Calculated properties

According to PBEsol on rescaled r²SCAN geometries, one boron atom introduced into the amorphous Ti37Al27C36 structure (in one cell, at the most stable site, with nearby atoms C 1.55, C 1.63, Ti 2.19, Al 2.32, Al 2.33, Ti 2.33, Ti 2.48 Å away, without zero-point energy) (remark: not checked against measurements; a learned potential made the glass) has a ΔE_sol per atom at the most stable site, referenced to α-B (rhombohedral) of -1.01 eV.
At the DFT-HSE06 level, a substitutional titanium impurity at the silicon site next to a substitutional chlorine impurity at the carbon site in 4H-silicon carbide (4H polytype, charge +2, spin 1/2, on the quasi-cubic site of C and the quasi-cubic site of Si, about Cs symmetry, nucleus: Cl with 3 Si at 2.28 to 2.31 Å and 1 Ti at 2.42 Å, part of the defect, 2.42 Å from the atom with the most spin) shows a quadrupolar coupling constant CQ of chlorine-35 of 7.10 MHz, a quadrupole asymmetry parameter of 0.31, a local spin population from Voronoi analysis of 0.027 electrons, a s-projected spin magnetization within the atom's PAW sphere of -0.001 electrons, a site-projected net spin of p character (PAW sphere) of -0.007 electrons and an integrated d spin density inside the atomic PAW sphere of 0.010 electrons.
According to HSE06//r²SCAN+rVV10, the reaction Br(g) → Br(surface) on Br/GaAs(110) with 3.0 Br atoms nm⁻² adsorbed on the originally clean surface (lateral cell area of 1.35 nm²) (remark: r2SCAN+rVV10 missed its lab check on metals; a rebuilt layer, which a real surface needn't reach) has an average ΔE of reaction over the coverage range from zero to the present coverage of -2.63 eV.
According to r²SCAN+rVV10, one adsorbed gold atom at a step with a triangular microfacet (B type) on the (0001) surface of ruthenium (remark: this method missed its lab check on barriers; the program warned about an electronic state; the slab's magnetism may be an artefact) has a diffusion barrier for hops on the terrace above the step of 0.123 eV, an E_hop for descent over the step (from the upper edge) of 0.412 eV and an Ehrlich–Schwoebel barrier for hopping (step-descent saddle energy minus terrace saddle energy) of 0.315 eV.
At the r²SCAN+rVV10 level, one HF molecule in a-SiOₓ (x = 1.5, Si44O66 model) (site of lowest insertion energy in one supercell, nearest atom of the unperturbed glass 2.68 Å from its center, tightest contact H–O 1.73 Å, thermal motion neglected) (remark: the glass is a bond-switching model) shows a q_Bader(molecule) of -0.04 e, a molecular bond length d of 0.952 Å, a largest single-atom displacement of the glass network of 0.07 Å and an E_strain (glass) of 0.05 eV.
According to r²SCAN+rVV10, a (101)-oriented TiO2/SiO2 superlattice in the rutile structure (3 + 1 cation planes per period, cell relaxed to zero stress, P21/c) (remark: not checked against measurements) has a computed electronic band gap of 2.25 eV.
At the r²SCAN+rVV10 level, a bilayer of GaSe-type GaInS2 (S-Ga-In-S from the bottom) on HfSe2 sliding from AbC AbbA to AbC BccB stacking (bottom-up stacking notation, uppercase anions, strained into a commensurate 1×1 cell) (remark: not checked against measurements) shows an a of 3.728 Å, a HfSe2 layer biaxial strain of -0.54 %, a biaxial strain of the GaSe-type GaInS2 (S-Ga-In-S from the bottom) layer of 0.51 %, a magnitude of the electrostatic potential step across a lone GaSe-type GaInS2 layer on this lattice of 0.381 V, a change in the electrostatic potential rise from the vacuum below to the vacuum above of -33.4 mV and a switchable vertical polarization in 2D (half the absolute difference in areal dipole density between the two states) of 0.148 pC/m.
According to transition-state theory on rev-vdW-DF2//r²SCAN+rVV10, the etch step (*N)2(*NH)SiF + HCl(g) → (*N)(*NH)SiClF + *NH (HCl breaking the Si-N back bond (to *N)) on Si3N4(0001) (β phase) covered by NH2 at 6.0 per nm² and NH at 6.0 per nm² (lateral cell area of 1.50 nm²) (remark: r2SCAN+rVV10 missed its lab check on barriers; a higher saddle may lie on the way; the saddle covers only a later part of the step) has a log10 of the pseudo-first-order rate constant in s⁻¹ per free site, from the gas at 1 Torr and 250 °C of -13.5, a log10 of the pseudo-first-order rate constant in s⁻¹ per free site, from the gas at 1 Torr and 600 °C of -7.1, a log10 of the rate constant (s⁻¹) from the adsorbed state at 25 °C of -29.5, a log10 of the rate constant (s⁻¹) from the adsorbed state at 250 °C of -11.2 and a log10 of the rate constant (s⁻¹) from the adsorbed state at 600 °C of -1.5.
According to transition-state theory on HSE06//r²SCAN+rVV10 with r²SCAN+rVV10's prefactor, Na/Ge(100)-p(2×2) (single adatom, clean surface with buckled dimers) (remark: the same calculation in r2SCAN+rVV10 missed its lab check on barriers; it lies within the top layers, so is no ordinary adatom; may depend on the cell and k-mesh) has a per-path rate constant for hopping in the direction with the second-lowest barrier at 25 °C of 5.2e+08 s⁻¹, a per-path rate constant for hopping in the direction with the second-lowest barrier at 100 °C of 2.5e+09 s⁻¹, a per-path rate constant for hopping in the direction with the second-lowest barrier at 250 °C of 1.5e+10 s⁻¹ and a per-path rate constant for hopping in the direction with the second-lowest barrier at 400 °C of 4.2e+10 s⁻¹.
According to DFT-HSE06, In_S in free-standing monolayer 1T-SnS2 (remark: the same atoms are lower as another defect; such values missed their lab check) has a (+1/0) donor level above the valence band of 1.81 eV, a (+1/0) donor level below the conduction band of 0.71 eV, a CTL (+1/0) w.r.t. vacuum of -5.63 eV, a (0/-1) acceptor level above the valence band of 2.18 eV, a (0/-1) acceptor level below the conduction band of 0.35 eV and a CTL (0/-1) w.r.t. vacuum of -5.26 eV.
According to r²SCAN+rVV10, a single antimony atom on the (100) face of aluminum (remark: this method missed its lab check on barriers) has a ΔE_hop, easy direction of 0.758 eV.
According to r²SCAN+rVV10, Re adsorbed on free-standing single-layer 2H-WS2 (remark: the same atoms are lower as another defect; not checked against measurements) has an E_form of the neutral defect relative to bulk hcp Re of 6.78 eV.
At the DFT-HSE06 level, substitutional Y on the B site (Y_B) in freestanding monolayer h-BN shows a q at EF = E_VBM + Eg/2 of 0.00 e, a most positive stable charge state of 0.00 e and a minimum stable charge state of -1 e.
According to r²SCAN ΔSCF on r²SCAN+rVV10 geometries, a C atom (bonded to H, 2 C and Ru; one of 7 alike) of intact adsorbed Ru(EtCp)2 on fluorinated monoclinic HfO2(001), with 7.6 bridging F per nm² (coverage 0.95 per nm²) (remark: not checked against measurements; one of several forms of this termination; the surface is metastable, as it has a lower form) has a core-level C 1s binding-energy shift (relative to C bonded to H, 2 C and Ru in gaseous Ru(EtCp)2, a mean over 7 such atoms) of 0.12 eV, an initial-state part of the C 1s shift (relative to C bonded to H, 2 C and Ru in gaseous Ru(EtCp)2, a mean over 7 such atoms) of 0.88 eV and a final-state (screening) part of the C 1s shift (relative to C bonded to H, 2 C and Ru in gaseous Ru(EtCp)2, a mean over 7 such atoms) of -0.76 eV.
At the PBEsol on HSE06 geometries level, a substitutional tellurium atom next to a substitutional tin atom in diamond cubic silicon (charge +1, spin 1/2, about C3v symmetry, nucleus: Te with 3 Si at 2.62 to 2.63 Å and 1 Sn at 2.83 Å, part of the defect, 2.62 Å from the atom with the most spin) (remark: probably depends on the cell's size; the isotropic part lacks core polarization; in a test radical the isotropic part was over 25% off the all-electron value) shows an A_iso(¹²⁵Te) of -2507 MHz and an anisotropic ¹²⁵Te hyperfine constant b (A∥ = a + 2b) of -6.15 MHz.
At the r²SCAN with semicore states level, a Zn atom (bonded to 5 O at 1.92 to 2.40 Å) in amorphous multicomponent oxide with In, Ga and Zn cations in a mole ratio of 2:1:3 (defect-free quenched configuration #6) (remark: such values missed their lab check; a learned potential made the glass; the sign means little, as η is near 1) shows a nuclear quadrupole coupling constant C_Q of ⁶⁷Zn of -22.5 MHz.
At the DFT-HSE06 level, a substitutional nitrogen impurity at the oxygen site next to a substitutional aluminum impurity at the zirconium site in monoclinic zirconia (charge +3, spin 1/2, on the O site with 3 Zr at a mean 2.09 Å, about C1 symmetry, nucleus: Zr with 6 O at 2.01 to 2.28 Å and 1 N at 2.86 Å, 2.86 Å from the atom with the most spin) shows a quadrupolar coupling constant of ⁹¹Zr of 57.4 MHz, a quadrupole asymmetry parameter of 0.28, a local spin population from Voronoi analysis of 0.014 electrons, a s-projected spin magnetization within the atom's PAW sphere of 0.001 electrons and an integrated d spin density inside the atomic PAW sphere of 0.009 electrons.
According to DFT-r2SCAN, a Zn atom (bonded to 4 O; 2.21 Å from the defect) at an O vacancy holding one H (charge +1; as H on metal; the missing O was bonded to 1 In, 1 Ga and 1 Zn; nearest metals Ga at 1.9 Å, In at 2.1 Å, Zn at 2.2 Å, Ga at 3.5 Å and Zn at 3.6 Å) in amorphous multicomponent oxide with In, Ga and Zn cations in a mole ratio of 1:4:1 (remark: such values missed their lab check; a learned potential made the glass) has a nuclear quadrupole coupling constant C_Q of ⁶⁷Zn of 27.3 MHz and a η (EFG) of 0.44.
At the ωB97X-D3(BJ) level, the AlH(CH3)2 + GeH4 → AlH2(CH3) + GeH3CH3 ligand-exchange transition state in the gas phase (singlet reaction channel) shows an imaginary frequency magnitude of 393 cm^-1, a r_Al–Ge (extra reactant–reactant bond) of 2.70 Å, an order of the additional aluminum-germanium bond between the two reacting species from Mayer analysis of 0.30 and a Hirshfeld charge of the first reactant fragment of -0.04 e.
At the DFT-r2SCAN level, one oxygen atom introduced into the amorphous W2N structure (average over simulation cells, zero-point energy not included) (remark: not checked against measurements; a site's energy may be too low, if the glass itself settled; a cell of the glass isn't fully settled; a most stable site has a host atom moved to another place, and a lower one may have been missed; the glass itself settled at a site, which makes this unsure; a learned potential made the glass) shows a solution energy per atom at the most stable site relative to triplet O2 gas of -3.46 eV.
According to optB88-vdW//rev-vdW-DF2, SiH2I2* → SiHI2* + H* on Br-precovered, Si-terminated tetragonal MoSi2(112) (6.5 Br/nm²) (simulation cell of 1.24 nm² in the surface plane) (remark: the same calculation in rev-vdW-DF2 missed its lab check on clean surfaces' barriers; the surface itself rearranges; the layer rearranges into a higher form than its reference, and a lower one may exist; the layer has a lower arrangement that the search missed) has a reverse activation barrier from the separately adsorbed products of 1.45 eV.
At the r²SCAN+rVV10 level, the band of the Si-O stretch of OH bonded to Si (mixed with the bend of OH bonded to Si; motion of the slab's own bonds; 6 modes per cell) at the reacting site before the step O-H* + SiMe3(NMe2) → O-SiMe3* + HNMe2 on α-cristobalite SiO2(101) with a single-silanol density of 4.9 nm⁻² (lateral cell size 1.6 nm²) (remark: such values missed their lab check in r2SCAN+rVV10) shows a lowest harmonic normal-mode frequency within the band of 890 cm^-1, a highest harmonic frequency in the band of 956 cm^-1, a harmonic infrared absorption frequency for surface-normal polarisation of 921 cm^-1 and a harmonic IR band position for light polarized parallel to the surface of 913 cm^-1.
According to HSE06 on r²SCAN geometries, cadmium-doped 4H-SiC (P6_3mc) containing 3.0×10²¹ cm⁻³ of substitutional Cd_Si (6.25% of that sublattice) (dopants: neutral and periodic, site: hexagonal, neighbors: 4 C, lattice: undoped r2SCAN, site symmetry: 3m, SOC: off) (remark: not checked against measurements; another form is close in energy, and other methods may prefer it) has a mag. moment/dopant of 0.22 μB, an atom-resolved magnetic moment M(Cd) of 0.03 μB and a magnetization on the sites adjacent to Cd of 0.09 μB.
At the DFT-PBEsol level, randomly distributed substitutional F on Cu sites in copper (space group Fm-3m, #225) (concentration of 5.8 per 100 host sites) (remark: many defects may have changed form on relaxing) shows a typical nearest-neighbor distance d(F–F) of 2.55 Å, a typical shortest F–Cu distance for each F atom of 2.17 Å and a typical nearest-neighbor distance d(Cu–Cu) of 2.49 Å.